First-principles data

r2SCAN predicts that barite (BaSO4) has a maximum directional lattice thermal conductivity at 300 K from the Boltzmann transport equation with r2SCAN of 0.93 W m⁻¹ K⁻¹ and a r2SCAN gain in phonon thermal conductivity at 300 K with all elements monoisotopic of 0.22 %.
r2SCAN gives HgCuAgSiSe4 (I-4) a maximum directional lattice thermal conductivity at 300 K from the Boltzmann transport equation with r2SCAN of 0.69 W m⁻¹ K⁻¹.
r2SCAN+rVV10 predicts that stannite-type SnCdCu2Te4 has a maximum directional lattice thermal conductivity at 300 K from the Boltzmann transport equation with r2SCAN of 5.64 W m⁻¹ K⁻¹.
r2SCAN predicts that Cd3BeS4 (Pmn21) (temperature: 300) has a maximum directional lattice thermal conductivity at 300 K from the Boltzmann transport equation with r2SCAN of 5.85 W m⁻¹ K⁻¹, a r2SCAN-BTE orientationally averaged lattice thermal conductivity at 300 K in the isotopically pure limit of 5.74 W m⁻¹ K⁻¹, a relative weight of four-phonon processes in the scattering of heat-conducting phonons at 300 K (r2SCAN Boltzmann transport) of 12.6 %, a phonon MFP at 50% of cumulative κL at 300 K from the Boltzmann transport equation with r2SCAN of 159.6 nm, an aa component of the lattice thermal conductivity tensor at 300 K (BTE with r2SCAN force constants) of 5.61 W m⁻¹ K⁻¹ and a r2SCAN lattice thermal conductivity κL in the b direction at 300 K from the phonon Boltzmann equation of 5.30 W m⁻¹ K⁻¹.
r2SCAN+rVV10 gives Pb2SeS (R-3m) a maximum directional lattice thermal conductivity at 300 K from the Boltzmann transport equation with r2SCAN of 1.42 W m⁻¹ K⁻¹.
r2SCAN predicts that AlCaBaF7 (P2/c) has a maximum directional lattice thermal conductivity at 300 K from the Boltzmann transport equation with r2SCAN of 1.63 W m⁻¹ K⁻¹.
r2SCAN gives Ta4Ag2O11 (R-3c) a maximum directional lattice thermal conductivity at 300 K from the Boltzmann transport equation with r2SCAN of 1.99 W m⁻¹ K⁻¹.
r2SCAN gives LaInO3 (P63cm) a maximum directional lattice thermal conductivity at 300 K from the Boltzmann transport equation with r2SCAN of 13.03 W m⁻¹ K⁻¹.
r2SCAN gives KVO2(TeO4)·H2O (P21/c) a maximum directional lattice thermal conductivity at 300 K from the Boltzmann transport equation with r2SCAN of 1.48 W m⁻¹ K⁻¹.
r2SCAN gives SrTe3O8 (C2/c) a maximum directional lattice thermal conductivity at 300 K from the Boltzmann transport equation with r2SCAN of 6.52 W m⁻¹ K⁻¹.
r2SCAN predicts that SnBe2GeAs4 (I-4) has a maximum directional lattice thermal conductivity at 300 K from the Boltzmann transport equation with r2SCAN of 31.72 W m⁻¹ K⁻¹.
r2SCAN+rVV10 predicts that Ga4SiSb2Se (I-42m) has a maximum directional lattice thermal conductivity at 300 K from the Boltzmann transport equation with r2SCAN of 10.37 W m⁻¹ K⁻¹.
r2SCAN gives ZnCu2SiTe2Se2 (C2) a maximum directional lattice thermal conductivity at 300 K from the Boltzmann transport equation with r2SCAN of 6.08 W m⁻¹ K⁻¹.
r2SCAN gives In3YN4 (Cm) a maximum directional lattice thermal conductivity at 300 K from the Boltzmann transport equation with r2SCAN of 54.56 W m⁻¹ K⁻¹.
r2SCAN predicts that pyrite-type CdSe2 (Pa-3) has a maximum directional lattice thermal conductivity at 300 K from the Boltzmann transport equation with r2SCAN of 1.55 W m⁻¹ K⁻¹.
r2SCAN gives MgCaO2 (Pmmn) a maximum directional lattice thermal conductivity at 300 K from the Boltzmann transport equation with r2SCAN of 7.73 W m⁻¹ K⁻¹.
r2SCAN gives ZnAg2SiS4 (Pc) a maximum directional lattice thermal conductivity at 300 K from the Boltzmann transport equation with r2SCAN of 0.63 W m⁻¹ K⁻¹, a r2SCAN-BTE orientationally averaged lattice thermal conductivity at 300 K in the isotopically pure limit of 0.61 W m⁻¹ K⁻¹, a relative weight of four-phonon processes in the scattering of heat-conducting phonons at 300 K (r2SCAN Boltzmann transport) of 26.2 %, a phonon MFP at 50% of cumulative κL at 300 K from the Boltzmann transport equation with r2SCAN of 17.0 nm, an aa component of the lattice thermal conductivity tensor at 300 K (BTE with r2SCAN force constants) of 0.62 W m⁻¹ K⁻¹ and a r2SCAN lattice thermal conductivity κL in the b direction at 300 K from the phonon Boltzmann equation of 0.61 W m⁻¹ K⁻¹.
r2SCAN gives ferroelectric NbLiO3 (R3c) a maximum directional lattice thermal conductivity at 300 K from the Boltzmann transport equation with r2SCAN of 5.54 W m⁻¹ K⁻¹.
r2SCAN gives ZrNa2S3 (C2/m) a maximum directional lattice thermal conductivity at 300 K from the Boltzmann transport equation with r2SCAN of 2.66 W m⁻¹ K⁻¹.
r2SCAN predicts that RaMg2(AsO4)2 (R-3) has a maximum directional lattice thermal conductivity at 300 K from the Boltzmann transport equation with r2SCAN of 4.44 W m⁻¹ K⁻¹.
r2SCAN+rVV10 gives InTlS2-III a maximum directional lattice thermal conductivity at 300 K from the Boltzmann transport equation with r2SCAN of 1.83 W m⁻¹ K⁻¹.
r2SCAN gives hexagonal perovskite Ta4Ba5O15 a maximum directional lattice thermal conductivity at 300 K from the Boltzmann transport equation with r2SCAN of 3.87 W m⁻¹ K⁻¹.
r2SCAN+rVV10 predicts that rosiaite-type CaSb2O6 has a maximum directional lattice thermal conductivity at 300 K from the Boltzmann transport equation with r2SCAN of 17.35 W m⁻¹ K⁻¹ and a κL enhancement of the isotopically pure crystal over natural abundance at 300 K in r2SCAN with van der Waals interactions of 1.2 %.
r2SCAN predicts that Cu2In2TeS3 (C2) has a maximum directional lattice thermal conductivity at 300 K from the Boltzmann transport equation with r2SCAN of 6.75 W m⁻¹ K⁻¹.